First-principles data

Calculations on Co1 Fe7 K1 Mg2 O16 Sr1 (P1) with HSE06 yield a volume per atom of 12.4 Å^3/atom.